[hybrid DFT (HSE06)] monoclinic Ga8In2P5Sb5 (space group No. 8), neutral gallium vacancy (V_{Ga}) (site 8 of 8), 40-atom host supercell: calculated gap between filled and empty levels = 0.000 eV
[DFT (r2SCAN)] tetragonal SnSi2Ge3 (space group No. 115), neutral silicon vacancy (V_{Si}) (site 2 of 2), 24-atom host supercell: calculated gap between filled and empty levels = 0.000 eV
[HISS] copper(II) molybdate-III (space group No. 2), cobalt atom occupying a copper lattice site (Co_{Cu}), 1-in-4 replacement (remark: not the ground state): calculated gap between filled and empty levels = 3.076 eV, net spin moment of the cell = 6 μB, largest spin moment on one atom = 2.668 μB
[SCAN+rVV10] In2Al5As6Sb (space group R3m), Si substituting for As (site 3 of 6), 16.7% Si: calculated gap between filled and empty levels = 0.000 eV
[HSE06+D3(BJ)] Hf2S3Se (space group P3m1), As substituting for S (site 1 of 6), 16.7% As: calculated gap between filled and empty levels = 0.000 eV
[B3PW91] orthorhombic ordered Sn0.125Ge0.75Si0.125 (space group No. 38), neutral silicon antisite on the germanium site (Si_{Ge}) (site 2 of 4), 32-atom host supercell: calculated gap between filled and empty levels = 0.078 eV
[DFT (PBEsol)] stannite CZGS (space group No. 121), ruthenium atom occupying a copper lattice site (Ru_{Cu}), 1-in-8 replacement (remark: doubtful: the moment doesn't fit the electron count, so bands are partly filled on this k-mesh): calculated gap between filled and empty levels = 0.000 eV
[SOGGA] ZnSnPSb (space group Cc), Se substituting for P, 1 in 8: calculated gap between filled and empty levels = 0.000 eV
[MS1] InSb (space group P3m1): calculated gap between filled and empty levels = 0.000 eV
[GFN1-xTB (tight binding)] monoclinic Ge7SbSi16 (space group No. 6), pair arrangement: intermediate: calculated gap between filled and empty levels = 0.000 eV
[HSE06+D3(BJ)] ZrSe2 (space group P63/mmc), neutral Zr vacancy (site 2 of 2), 36-atom cell: calculated gap between filled and empty levels = 0.044 eV
[PBE0] 4H-tin(IV) sulfide (space group No. 186), arsenic atom occupying a tin lattice site (As_{Sn}), 1-in-8 replacement: calculated gap between filled and empty levels = 0.000 eV
[hybrid DFT (HSE06)] K3Nb2BiO9 (space group P-3m1), S substituting for O (next to 2 Nb), 1 in 18: calculated gap between filled and empty levels = 0.825 eV
[DFT (PBEsol)] orthorhombic ordered Sn0.125Ge0.25Si0.625 (space group No. 38), lead atom occupying a tin lattice site (Pb_{Sn}), 1-in-4 replacement: calculated gap between filled and empty levels = 0.000 eV
[DFT (r2SCAN)] trigonal CuYSe2 (space group No. 156), neutral hydrogen in an interstitial position (H_{i}), 36-atom host supercell (remark: doubtful): calculated gap between filled and empty levels = 0.197 eV
[DFT (PBEsol)] Cd6SSe3Te2 (space group Pm): calculated gap between filled and empty levels = 0.021 eV